Mn3IrN (P-4m2) was studied in PBEsol, where its average DOS within approximately ±0.4 eV of the Fermi level equals 0.588 states/eV per atom and its maximum local spin moment equals 2.957 Bohr magnetons.
tetragonal ZnLi (P4/mmm) was studied in PBEsol, where its average DOS within approximately ±0.4 eV of the Fermi level equals 0.308 states/eV per atom and its energy per atom referenced to the Fd3̄m atomic arrangement equals 80.55 meV atom⁻¹.
monoclinic Mo₃NbN₄ (C2/m) was studied in r²SCAN, where its average DOS within approximately ±0.4 eV of the Fermi level equals 0.431 states/eV per atom.
Within AM05, orthorhombic Ti₂NbHfO₈ (Pmmm) is found to have an average DOS within approximately ±0.4 eV of the Fermi level of 0.416 states/eV per atom.
Within r²SCAN, LiMgGa2 (P2/m) is found to have an average DOS within approximately ±0.4 eV of the Fermi level of 0.288 states/eV per atom.
cubic Sb (Pm3̄m) (initial space group R3̄m) was studied in rev-vdW-DF2 (remark: doubtful), where its average DOS within approximately ±0.4 eV of the Fermi level equals 0.507 states/eV per atom.
Within PBEsol, TaO2 (Pa-3) is found to have an average DOS within approximately ±0.4 eV of the Fermi level of 0.714 states/eV per atom.
Within r2SCAN+D3(BJ), Td-WTe₂ (uniaxial strain ∥ [010]: +2%) is found to have an average DOS within approximately ±0.4 eV of the Fermi level of 0.248 states/eV per atom, a ΔE vs. the undeformed cell of 5.120 meV atom⁻¹ and a σ (uniaxial, tension positive) of 3.004 GPa.
hexagonal CdPd₂ (P6₃/mmc) was studied in PBE, where its average DOS within approximately ±0.4 eV of the Fermi level equals 0.617 states/eV per atom.
Within r²SCAN, In3Al3N4As2 (P3m1) (+1.5% biaxial strain in the (0001) plane, other dimensions held) is found to have an average DOS within approximately ±0.4 eV of the Fermi level of 0.052 states/eV per atom, a ΔE vs. the undeformed cell of 5.646 meV atom⁻¹ and a mean in-plane normal stress in the tension-positive convention of 3.620 GPa.
orthorhombic MoW₂NbSe₈ (Pmm2) was studied in PBE+D3(BJ) (remark: doubtful), where its average DOS within approximately ±0.4 eV of the Fermi level equals 0.263 states/eV per atom.
hexagonal Al₃Ta₃C₅ (P6₃/mmc) was studied in PBEsol, where its average DOS within approximately ±0.4 eV of the Fermi level equals 0.256 states/eV per atom.
orthorhombic NbTi₂CN₂ (Amm2) ((100) plane strained biaxially by +1%) was studied in r²SCAN, where its average DOS within approximately ±0.4 eV of the Fermi level equals 0.378 states/eV per atom, its ΔE vs. the undeformed cell equals 4.081 meV atom⁻¹ and its mean in-plane normal stress in the tension-positive convention equals 6.709 GPa.
Within PBEsol, cubic W₂CsC₆ (Fd3̄m) (remark: doubtful: the average over energy may be far from the value at the Fermi level itself, and can even change the other way) is found to have an average DOS within approximately ±0.4 eV of the Fermi level of 0.265 states/eV per atom.
Within LDA, trigonal GeSi₅C₅Sn (P3m1) is found to have an average DOS within approximately ±0.4 eV of the Fermi level of 0.156 states/eV per atom.
trigonal SnCuAg₂ (P3m1) (P = 8 GPa) was studied in PBEsol, where its average DOS within approximately ±0.4 eV of the Fermi level equals 0.325 states/eV per atom.
monoclinic NiCo₃RuSi₁₀ (Cm) (P = 12 GPa) was studied in vdW-DF-cx, where its average DOS within approximately ±0.4 eV of the Fermi level equals 0.320 states/eV per atom.
Within PBE, orthorhombic NiPtFeMn (Pmm2) is found to have an average DOS within approximately ±0.4 eV of the Fermi level of 0.962 states/eV per atom and a maximum local spin moment of 3.511 Bohr magnetons.
antiperovskite ZnMn₃C (Pm3̄m) (ISPIN = 1) was studied in LAK, where its average DOS within approximately ±0.4 eV of the Fermi level equals 1.154 states/eV per atom.
Within r²SCAN, trigonal IrRu₆ (P3̄m1) ((101̄0) plane strained biaxially by +0.8%) is found to have an average DOS within approximately ±0.4 eV of the Fermi level of 0.832 states/eV per atom, a ΔE vs. the undeformed cell of 3.503 meV atom⁻¹ and a mean in-plane normal stress in the tension-positive convention of 5.396 GPa.
Within PBE, white tin (Sn) is found to have an average DOS within approximately ±0.4 eV of the Fermi level of 0.507 states/eV per atom.
Within r2SCAN+rVV10, orthorhombic B₂NSb (Amm2) (remark: doubtful) is found to have an average DOS within approximately ±0.4 eV of the Fermi level of 0.264 states/eV per atom.
Within r²SCAN, trigonal Ti₂W₂C₃Si (P3̄m1) (strained +3.6% in shear between [112̄0] and [11̄00]) is found to have an average DOS within approximately ±0.4 eV of the Fermi level of 0.380 states/eV per atom, a ΔE vs. the undeformed cell of 5.890 meV atom⁻¹ and a σ_shear of 4.633 GPa.
rhombohedral Co₉MoTa₂ (R3̄m) (uniaxial strain ∥ [0001]: -1.6%) was studied in r²SCAN, where its average DOS within approximately ±0.4 eV of the Fermi level equals 0.818 states/eV per atom.
Within r²SCAN, trigonal Ge₂S₂TeSe (P3m1) is found to have an average DOS within approximately ±0.4 eV of the Fermi level of 0.352 states/eV per atom.
Within LDA, hexagonal Co₆MgGe₆ (P6/mmm) (+3.6% [112̄0] uniaxial strain, lateral dimensions fixed) is found to have an average DOS within approximately ±0.4 eV of the Fermi level of 0.656 states/eV per atom.
Within PBE, PbSi2 (Cm) (on the lattice of SnSi2) is found to have an average DOS within approximately ±0.4 eV of the Fermi level of 0.195 states/eV per atom.
Within PBE, MoCoSiGe (Pmm2) is found to have an average DOS within approximately ±0.4 eV of the Fermi level of 0.763 states/eV per atom.
orthorhombic Hf₂GeNbO₈ (Amm2) (in the unit cell of Hf₂ZrNbO₈) was studied in PBE, where its average DOS within approximately ±0.4 eV of the Fermi level equals 0.106 states/eV per atom.
Within PBE+D3(BJ), trigonal AgSbOTe (P3m1) is found to have an average DOS within approximately ±0.4 eV of the Fermi level of 0.402 states/eV per atom.
WSiC2 (Pm) was studied in PBE, where its average DOS within approximately ±0.4 eV of the Fermi level equals 0.319 states/eV per atom.
Within PBEsol, rhombohedral Ti₄MgO₈ (R3̄m) ((0001) plane strained biaxially by +0.8%) is found to have an average DOS within approximately ±0.4 eV of the Fermi level of 0.332 states/eV per atom, a ΔE vs. the undeformed cell of 1.286 meV atom⁻¹ and a mean in-plane normal stress in the tension-positive convention of 2.588 GPa.